Computed values

the reaction Al(CH3)Br* → Al(CH3)* + Br* on Mo(110) by optB88-vdW//rev-vdW-DF2 (remark: this method puts whole depositions too far uphill; a bond is so stretched that an adsorbate may be little more than its pieces) -> reaction energy (each species adsorbed separately) -0.31 eV
decomposition of adsorbed CH₂NH to adsorbed CH₂ and adsorbed NH on the Ru(101̄1) surface by RPBE//rev-vdW-DF2 (remark: not checked against measurements) -> reaction energy (each species adsorbed separately) -0.70 eV
regular-density glassy SiO₂ (structure created by bond switching), reaction Si-O + NH3 → Si-NH2 + H-O of one molecule with one Si-O bond, scission of a representative 1.61 Å bond, with 4 O around the attacked silicon and 2 Si subtending 146° at the leaving oxygen by r²SCAN+rVV10 (remark: this method missed its lab check on reaction energies; the glass is a bond-switching model; other bonds change too) -> reaction energy (from the free gas and the empty glass, negative if favourable) 0.95 eV